Computed values

Calculations on the reaction Al(CH3CH(CH2)CH3)2(iPr-amd)* → Al(CH3CH(CH2)CH3)2* + iPr-amd* on Al/Cu-terminated θ-CuAl2(101) (iPr-amd: N,N'-diisopropylacetamidinate) with optB88-vdW//rev-vdW-DF2 (remark: the same calculation in rev-vdW-DF2 missed its lab check; the surface itself rearranges) yield an activation barrier from the adsorbed reactant of 0.41 eV and an energy of the transition state relative to the gas-phase reactant of -0.97 eV. Calculations on cyclo[CH2CH2CH2CH2CH2]* → cyclo[CH2CH2CH2CH2CH]* + H* on the Al/Cu-terminated η2-CuAl(001) surface (axes b < c < a) with RPBE//rev-vdW-DF2 (remark: the reactant is unbound in this method, so this means little) yield an activation barrier from the adsorbed reactant of 1.45 eV. With optB88-vdW//rev-vdW-DF2, we obtain for the reaction Ti(CH3)2Cp2* → Ti(CH2)(CH3)Cp2* + H* on Si-terminated C54-TiSi2(111) precovered with 13.2 H per nm² (1.82 nm² cell) (remark: the same calculation in rev-vdW-DF2 missed its lab check on clean surfaces' barriers; the surface itself rearranges; the layer rearranges into a lower form than its reference; the layer has a lower arrangement that the search missed; the barrier may be too high, as the path starts above the reactants' lowest state; counts from the reactant's rearranged layer; the top may be too high, as its layer is in a higher form than the reactant's; the search may have missed a lower arrangement of the layer; may include a further rebuilding of the surface; only an estimate, as no saddle converged) an activation barrier from the adsorbed reactant of 2.20 eV. With rev-vdW-DF2, we obtain for the decomposition of chemisorbed or physisorbed AlHF to surface-bound AlH and F on Al/Ru-terminated RuAl(110) (remark: this method missed its lab check; the top lies below the separated reactants or products) an activation barrier from the adsorbed reactant of 1.33 eV. Calculations on the splitting of adsorbed SiF4 into adsorbed SiF3 and one F adatom on the Si-terminated (112) face of tetragonal WSi2 precovered with fluorine at an areal density of 9.6 atoms/nm² (1.24 nm² surface supercell) with optB88-vdW//rev-vdW-DF2 (remark: the same calculation in rev-vdW-DF2 missed its lab check on clean surfaces' barriers; the surface itself rearranges; may include a further rebuilding of the surface) yield an activation barrier from the adsorbed reactant of 2.24 eV, an energy of the transition state relative to the gas-phase reactant of 1.81 eV and an energy of the transition state less that on the clean surface, both relative to the gas of 1.20 eV. Calculations on the reaction CH3CH(CH3)OH* → CH3CH(CH3)O* + H* on Ru(0001) precovered with 0.6 p-cymene per nm² (1.59 nm² cell, cymene: p-cymene) with optB88-vdW//rev-vdW-DF2 (remark: the same calculation in rev-vdW-DF2 missed its lab check on clean surfaces' barriers) yield an activation barrier from the adsorbed reactant of 0.70 eV. Calculations on CH3OH* → CH2OH* + H* on Cp-precovered Ir(111) (1.9 Cp/nm²) (1.61 nm² surface supercell) with rev-vdW-DF2 (remark: this method missed its lab check on clean surfaces' barriers; the layer has a lower arrangement that the search missed) yield an activation barrier from the adsorbed reactant of 0.74 eV and a reverse activation barrier from the separately adsorbed products of 0.98 eV. Calculations on the reaction Al(acac)* → Al* + acac* on Al-terminated NiAl(100) (acac: acetylacetonate) with r²SCAN+rVV10//rev-vdW-DF2 (remark: the same calculation in rev-vdW-DF2 missed its lab check; DFT didn't follow the whole path) yield an activation barrier from the adsorbed reactant of 0.56 eV. With optB88-vdW//rev-vdW-DF2, we obtain for the reaction CH2CH(CH2)O* → CH2CHCH2* + O* on Rh(100) (remark: the same calculation in rev-vdW-DF2 missed its lab check) an activation barrier from the adsorbed reactant of 0.58 eV. With r²SCAN+rVV10//rev-vdW-DF2, we obtain for CH3OH* → CH2OH* + H* on Mo(110) precovered with 3.6 PF3/nm² (1.12 nm² surface supercell) (remark: the same calculation in rev-vdW-DF2 missed its lab check on clean surfaces' barriers) an activation barrier from the adsorbed reactant of 0.84 eV, a reverse activation barrier from the separately adsorbed products of 1.30 eV and an energy of the transition state less that on the clean surface, both relative to the gas of -0.22 eV. Calculations on the reaction Co(cyclo[C(CHCH3)CHCHCHCH])(EtCp)* → Co(EtCp)* + cyclo[C(CHCH3)CHCHCHCH]* on Co/Si-terminated CoSi2(110) with RPBE//rev-vdW-DF2 yield an activation barrier from the adsorbed reactant of 0.46 eV. Calculations on the surface reaction cyclo[C(CH2CH3)(SiI2)CHCHCHCH]* -> cyclo[C(CH2CH3)(SiI)CHCHCHCH]* + I* on mixed Ni–Si-terminated NiSi(010) (cell setting with b < a < c) with rev-vdW-DF2 (remark: this method missed its lab check) yield an activation barrier from the adsorbed reactant of 0.26 eV. With r²SCAN+rVV10//rev-vdW-DF2, we obtain for the reaction Sc(Me-amd)Cp2* → Sc(cyclo[CCHCHCHCH])(Me-amd)(Cp)* + H* on Sc/Si-terminated ScSi(010) (axes c < a < b) (Me-amd: N,N'-dimethylacetamidinate) (remark: the same calculation in rev-vdW-DF2 missed its lab check; an adsorbate's ring lies on the surface, and has nearly left its metal) an activation barrier from the adsorbed reactant of 0.99 eV. With RPBE//rev-vdW-DF2, we obtain for the elementary step PH2* + * → PH* + H* on Mo5Si3(110) with Si termination (remark: the barrier may be too low, as DFT didn't follow the whole path) an activation barrier from the adsorbed reactant of 1.04 eV. With rev-vdW-DF2, we obtain for splitting of SiF2CH3* into co-products CH3* and SiF2* on the (111) face of platinum (remark: this method missed its lab check) an activation barrier from the adsorbed reactant of 0.51 eV. Calculations on the conversion of Ni(CH3CH(CH3)NCHCHNC(CH3)CH3) to Ni plus CH3CH(CH3)NCHCHNC(CH3)CH3 (all adsorbed) on a Ni2Al3(10-11) slab terminated by Al atoms with r²SCAN+rVV10//rev-vdW-DF2 (remark: the same calculation in rev-vdW-DF2 missed its lab check) yield an activation barrier from the adsorbed reactant of 0.64 eV. Calculations on the reaction SiN(CH3)2* → N(CH3)2* + Si* on Mo/Si-terminated tetragonal MoSi2(110) with RPBE//rev-vdW-DF2 yield an activation barrier from the adsorbed reactant of 0.61 eV. With rev-vdW-DF2, we obtain for *Ni(CH2CHCH2)2 decomposition to *Ni(CH2CHCH2) + *CH2CHCH2 over the Si-terminated (111) facet of NiSi2 already covered by 7.8 H adatoms per nm² (1.15 nm² surface supercell) (remark: this method missed its lab check on clean surfaces' barriers; the layer rearranges into a higher form than its reference, and a lower one may exist) an activation barrier from the adsorbed reactant of 0.35 eV. With r²SCAN+rVV10//rev-vdW-DF2, we obtain for SiF2I* dissociation to SiFI* + F* over Si-terminated HfSi(210) (lattice constants b < c < a) (remark: the same calculation in rev-vdW-DF2 missed its lab check) an activation barrier from the adsorbed reactant of 0.46 eV. With optB88-vdW//rev-vdW-DF2, we obtain for the reaction Hf(NH2)Br2* → Hf(HBr)(NH)Br* on Hf/N-terminated HfN(100) (remark: the same calculation in rev-vdW-DF2 missed its lab check; the path's real top is probably higher; probably too high; only an estimate, as no saddle converged) an activation barrier from the adsorbed reactant of 2.29 eV. Calculations on SiH2I2* → SiH2I* + I* over Si-terminated NbSi2(10-12) in the presence of 3.9 N(CH3)2 per nm² (1.53 nm² surface supercell) with RPBE//rev-vdW-DF2 (remark: an adsorbed state may be short-lived; it may split as it lands; the layer rearranges into a higher form than its reference, and a lower one may exist; only an estimate, as no saddle converged; the reactant is unbound in this method, so this means little) yield an activation barrier from the adsorbed reactant of 2.10 eV.